Calculated properties

With r2SCAN, we obtain for a crystalline molybdenum monocarbide electrode on a-ZrO2 (remark: a learned potential made the glass) a metal work function after separation from the dielectric of 4.813 eV and an ideal work of separation with unrelaxed surfaces of 2.774 J/m^2.
With r2SCAN, we obtain for a largely disordered PbRh electrode on a-ZrO2, with 4.5 O/nm² at the interface (remark: a learned potential made the glass) a metal work function after separation from the dielectric of 4.806 eV.
Calculations on Sn3Co on amorphous ZrO2 with r2SCAN (remark: a learned potential made the glass) yield a metal work function after separation from the dielectric of 4.309 eV and an ideal work of separation with unrelaxed surfaces of 0.370 J/m^2.
Calculations on a crystalline HfAlC2 electrode on a-Al2O3, with 7 O/nm² at the interface with r2SCAN (remark: a learned potential made the glass) yield a metal work function after separation from the dielectric of 5.366 eV.
With r2SCAN, we obtain for a largely disordered HfLa electrode on a-ZrO2, with 2 O/nm² at the interface (remark: a learned potential made the glass) a metal work function after separation from the dielectric of 2.792 eV and an ideal work of separation with unrelaxed surfaces of 3.807 J/m^2.
With r2SCAN, we obtain for a Ba3Ti electrode on a-HfSiO4 (remark: a learned potential made the glass) a metal work function after separation from the dielectric of 2.303 eV.
Calculations on a crystalline Ti3MoC4 electrode on a-Al2O3, with 4.5 O/nm² at the interface with r2SCAN (remark: a learned potential made the glass) yield a metal work function after separation from the dielectric of 4.818 eV.
Calculations on a crystalline Mo3Cd electrode on a-Al2O3, with 4.5 O/nm² at the interface with r2SCAN (remark: a learned potential made the glass) yield a metal work function after separation from the dielectric of 4.886 eV and an ideal work of separation with unrelaxed surfaces of 1.703 J/m^2.
Calculations on a largely disordered Sr3Ir electrode on a-HfO2 with r2SCAN (remark: a learned potential made the glass) yield a metal work function after separation from the dielectric of 2.635 eV and an ideal work of separation with unrelaxed surfaces of 2.846 J/m^2.
Calculations on crystalline Hf3Al on amorphous ZrO2 with 4.5 O/nm² between them with r2SCAN (remark: a learned potential made the glass) yield a metal work function after separation from the dielectric of 3.750 eV and an ideal work of separation with unrelaxed surfaces of 3.896 J/m^2.
Calculations on a largely disordered LuMo electrode on a-Al2O3, with 2 O/nm² at the interface with r2SCAN (remark: a learned potential made the glass) yield a metal work function after separation from the dielectric of 3.150 eV and an ideal work of separation with unrelaxed surfaces of 4.104 J/m^2.
With r2SCAN, we obtain for a Ru3Ni electrode on a-HfO2 (remark: a learned potential made the glass) a metal work function after separation from the dielectric of 4.494 eV and an ideal work of separation with unrelaxed surfaces of 2.004 J/m^2.